DFT results

reaction hfac* + HI* → Hhfac* + I* on Ru(0001), Hhfac: hexafluoroacetylacetone (enol), hfac: hexafluoroacetylacetonate
functional: r2SCAN+rVV10//rev-vdW-DF2
remark: the same calculation in rev-vdW-DF2 missed its lab check; a lower minimum lies just before the saddle; the top lies below the separated reactants or products
activation barrier from the separately adsorbed reactants: -0.30 eV